Simulation summary

At the r²SCAN (VASP) level, Zr substituting for Si at an intrinsic stacking fault (ISF) on (111) in SiC (silicon carbide) (space group F4̄3m) (charge q = 0, vs. the same site in the bulk crystal) (remark: not checked against measurements) shows a segregation energy in a hexagonally stacked layer 0.3 Å from the fault centre towards the cation face of -0.223 eV, a relative defect energy ΔE at a hexagonal (h) site 2.2 Å from the fault mid-plane towards the anion-polar face of -0.001 eV, a segregation energy in a cubic-stacked layer 2.8 Å from the fault centre towards the cation face of -0.227 eV, an E_site (cubic stacking, 4.7 Å from the fault midplane toward the anion face) of 0.003 eV and an E_site (cubic stacking, 12.3 Å from the fault midplane toward the anion face) of 0.000 eV.
At the RPBE//r²SCAN+rVV10 level, initially bare GaAs(110), after adsorbing 8.9 Cl per nm² (1.35 nm² cell) (remark: a rebuilt layer, which a real surface needn't reach; r2SCAN+rVV10 missed its lab check on level shifts) shows a change in vacuum level on surface modification, aligned to the potential in the slab interior of 0.99 eV.
According to DFT (r2SCAN), an O atom (neighbours Ga at 1.82 Å (which has 4 O), Zn at 1.95 Å (4 O), In at 2.23 Å (5 O)) in In-Ga-Zn oxide (amorphous, 4:2:3 metal atomic ratio) (defect-free, melt-quenched sample 2) (remark: not checked against measurements; a learned potential made the glass) has an initial-state oxygen 1s core-electron binding energy minus its mean value in the film without defects of -0.07 eV.
At the DFT (r2SCAN) level, an O atom (bonded to 2 In and 1 Ga; 2.60 Å from the defect) at an O vacancy holding one H (charge -1; as H on metal; the missing O was bonded to 3 In and 1 Zn; nearest metals In at 1.7 Å, In at 2.1 Å, In at 2.5 Å, In at 2.7 Å and Zn at 3.7 Å) in In-Ga-Zn oxide (amorphous, 3:1:2 metal atomic ratio) (remark: not checked against measurements; a learned potential made the glass; it may ionize in a larger cell; metals trap two of the electrons, and in HSE06 such forms are almost never as stable as charge +1; without the cell's charged background, about 0.2 eV higher per unit of positive charge; with the core hole its sign may differ) shows an initial-state oxygen 1s core-electron binding energy minus its mean value in the film without defects of -0.49 eV and an initial-state oxygen 1s core-electron binding energy minus that of the same atom without the defect of 0.11 eV.
According to B2GP-PLYP-D3(BJ)//ωB97X-D3(BJ), the gas-phase ion-pair formation e⁻ + BH2(tBu) → BH2⁻ + tBu⁺ + e⁻ (remark: not checked against measurements; a ground state's spin is unsure) has a thermochemical onset at 0 K of 10.54 eV.
At the rev-vdW-DF2 level, SiH₂I₂* -> SiH₂I* + I* on IrSi(011) with Si termination, in the b < a < c setting (remark: this method missed its lab check; it probably has a faster way to split; the saddle is mainly another motion than the bond's breaking; further bonds break past the saddle) shows an Ea from the adsorbed reactant of 0.22 eV and an energy of the activated complex relative to the reactant in the gas phase of -0.53 eV.
At the rev-vdW-DF2//r²SCAN+rVV10 level, the reaction GeH4 → GeH3* + H* (with the H going to the surface's O, opening one of the surface's Si-O bonds) on model SiOCH: methylated a-SiO₂, 2.8 Si-CH₃ nm⁻², 1.4 OH nm⁻² (1.45 nm² surface unit cell) (remark: not checked against measurements; one patch of a glass that a learned potential made; the slab may have a lower form) shows a reaction energy from the separated reactants to the adsorbed products, with the surface annealed of 0.33 eV.
According to r²SCAN with HSE06 band edges, titanium-site vanadium in rutile titania (remark: this method missed its lab check) has a maximum stable charge state of 1 e and a minimum stable charge state of -2 e.
According to ωB97M-V//ωB97X-D3(BJ), the gas-phase dissociative electron attachment e⁻ + CH2=CMeCOOMe → CH3C(CH2)CO + OCH3⁻ (parent molecule: methyl methacrylate) (remark: not checked against measurements) has a thermochemical onset at 0 K of 2.70 eV.
According to PBE0-D3(BJ)//ωB97X-D3(BJ), the gas-phase dissociative ionization e⁻ + CaMe2 → CaMe + CH3⁺ + 2 e⁻ (remark: not checked against measurements) has a thermochemical onset at 0 K of 11.99 eV.
At the scalar-relativistic ωB97M-V level, a neutral Tc atom interacting with a neutral In atom in vacuum (lowest electronic state found, classical scattering, repulsive part of the potential, vs. center-of-mass energy) (remark: not checked against measurements) shows a MTCS at 100 eV of 5.22 Å², a MTCS at 300 eV of 3.29 Å², a MTCS at 1000 eV of 1.85 Å² and a MTCS at 3000 eV of 1.02 Å².
At the r²SCAN with HSE06 band edges level, Ga_Zr in ZrSiO₄ (zirconium orthosilicate) (space group I4₁/amd) (optimal growth conditions for doping, Ga at -3.57 eV and Zr at -9.29 eV on a chemical-potential scale where the pure elements are 0) (remark: not checked against measurements) shows a charge-state +1 formation energy (EF at the VB maximum) of 3.09 eV, a charge-state -1 formation energy (EF at the VB maximum) of 4.60 eV, a charge-state -2 formation energy (EF at the VB maximum) of 10.74 eV and a formation energy with the Fermi level at midgap of 1.37 eV.